First-principles data

Rh8Cu (space group I4/mmm), (110) surface, 22.6 Å film by HSE06 -> electronic density of states near the Fermi level (within about 0.2 eV) 1.055 states/eV per atom